{"formula": "antiperovskite Ca₃SnO", "sg": "Pm-3m", "case": "Cl substituting for O, 1 in 7", "xc": "r2SCAN+D3(BJ)", "substitution energy [eV]": 4.01}
{"formula": "ordered In₀.₂Ga₀.₈As₀.₄Sb₀.₆", "sg": "I-4m2", "case": "Te substituting for Sb (next to 4 Ga), 1 in 15", "xc": "HSE06", "remark": "doubtful", "substitution energy [eV]": 0.33}
{"formula": "ScNi₄Ga", "sg": "F-43m", "case": "Mn substituting for Ni, 1 in 16", "xc": "PBEsol", "substitution energy [eV]": 0.52}
{"formula": "chalcopyrite ZnSnAs₂", "case": "Ag substituting for Zn, 1 in 8", "xc": "r2SCAN", "substitution energy [eV]": 1.42}
{"formula": "ordered In₀.₁₂₅Ga₀.₈₇₅Se₀.₅S₀.₅", "sg": "Pm", "case": "As substituting for Se (site 3 of 4), 1 in 8", "xc": "r2SCAN+D3(BJ)-ATM", "substitution energy [eV]": 1.65}
{"formula": "Cu₂ZnSnO₄", "sg": "Pmm2", "case": "In substituting for Cu (site 1 of 2), 1 in 8", "xc": "SevenNet-l3i5 (machine-learned potential)", "remark": "doubtful: it includes the strain energy of another functional's geometry", "substitution energy [eV]": -1.15}
{"formula": "Ba₂LaTaO₆", "sg": "R-3", "case": "Pb substituting for Ta, 1 in 4", "xc": "MS-PBEl", "remark": "doubtful: it includes the strain energy of another functional's geometry", "substitution energy [eV]": 9.16}
{"formula": "GaGeO₃", "sg": "P-31m", "case": "Si substituting for Ga, 1 in 6", "xc": "WC", "remark": "doubtful: it includes the strain energy of another functional's geometry", "substitution energy [eV]": -0.60}
{"formula": "B2 PdCu", "sg": "Pm-3m", "case": "Ta substituting for Pd, 1 in 16", "xc": "r2SCAN", "substitution energy [eV]": -0.24}
{"formula": "Ge₂SiC", "sg": "Pm", "case": "In substituting for Si (next to 3 C), 1 in 6", "xc": "SG4", "remark": "doubtful: it includes the strain energy of another functional's geometry", "substitution energy [eV]": 0.69}
{"formula": "AgInSe₂", "sg": "R-3m", "case": "Co substituting for Ag, 1 in 7", "xc": "r2SCAN", "substitution energy [eV]": 1.33}
{"formula": "K₂FeC₄O₄", "sg": "Fddd", "case": "Co substituting for Fe, 1 in 4", "xc": "PBEsol", "substitution energy [eV]": 2.19}
{"formula": "Ba2ZrRuO6", "sg": "I4/mmm", "case": "F substituting for O, 1 in 18", "xc": "HSE06", "substitution energy [eV]": -1.27}
{"formula": "ordered Mg₀.₁₂₅Cd₀.₇₅Zn₀.₁₂₅Se", "sg": "I-4m2", "case": "S substituting for Se (next to 3 Cd and 1 Mg), 1 in 16", "xc": "r2SCAN+rVV10", "substitution energy [eV]": -0.30}
{"formula": "Ni₅AuAgIn₅", "sg": "Cm", "case": "Pt substituting for Ni (site 1 of 3), 1 in 15", "xc": "HSE06", "substitution energy [eV]": -0.91}
{"formula": "Ca6Ag16N", "sg": "Im-3m", "case": "Zr substituting for Ca, 1 in 12", "xc": "r2SCAN", "substitution energy [eV]": 0.91}